Computed values

formula  symmetry  system  method  remark  result
WMoS3Se  P2/m  2D form, 2 ML  r2SCAN+D3(BJ)  -  orientationally averaged effective hole mass (harmonic average) 1.250 m₀
Mg2Cd2Se3Te  R3m  -  r2SCAN+D3(BJ)-ATM  -  orientationally averaged effective hole mass (harmonic average) 0.364 m₀
Tl2MnBr4Cl2  I4/mmm  -  LDA  -  orientationally averaged effective hole mass (harmonic average) 0.421 m₀; max. atomic spin moment m_s 2.696 μ_B; magnetocrystalline anisotropy energy (positive for an easy axis) 0.110 meV atom⁻¹; E_MCA/V (easy axis positive) 0.709 MJ/m³; orbital part of the moment on the most strongly magnetic element 0.069 μ_B
zirconium orthogermanate (ZrGeO4)  I41/amd  -  PBEsol  -  orientationally averaged effective hole mass (harmonic average) 2.344 m₀; arithmetic mean of the Voigt and Reuss shear moduli 84.41 GPa; Hill-averaged Young's modulus 222.7 GPa; elastic stiffness coefficient c11 354.7 GPa; elastic stiffness coefficient c12 79.62 GPa
SnZnSSe  R3m  2D form, 2 ML  rSCAN  -  orientationally averaged effective hole mass (harmonic average) 1.993 m₀
Rb3Lu2ScPo6  C2/m  -  PBEsol  doubtful: it relaxed to a cell whose proportions differ from the given one's by over 8%  orientationally averaged effective hole mass (harmonic average) 0.186 m₀; arithmetic mean of the Voigt and Reuss shear moduli 16.23 GPa; Hill-averaged Young's modulus 40.70 GPa; highest Γ-point phonon frequency of the simulation cell 178.5 cm^-1; E_mix (ref. RbScPo2 and RbLuPo2, both R-3m) 1.598 meV atom⁻¹; isotropic Poisson ratio (VRH) 0.254
Al2Ga4Te3S3  Cm  -  r2SCAN+D3(BJ)  -  orientationally averaged effective hole mass (harmonic average) 0.576 m₀
BaMgBiH  P3m1  -  MS-PBEl  -  orientationally averaged effective hole mass (harmonic average) 0.328 m₀
CsTl3Cd2Ti2O8  P-4  -  BEEF-vdW  -  orientationally averaged effective hole mass (harmonic average) 1.740 m₀; median optical excitation energy 5.947 eV
BaZnSeS  P2/m  -  LDA  -  orientationally averaged effective hole mass (harmonic average) 0.671 m₀
calcium niobium oxide (CaNbO4)  P-1  -  PBEsol  doubtful  orientationally averaged effective hole mass (harmonic average) 3.429 m₀
lithium barium zirconium sulfide (Li2Ba2ZrS5)  C2/m  -  optB88-vdW  -  orientationally averaged effective hole mass (harmonic average) 0.670 m₀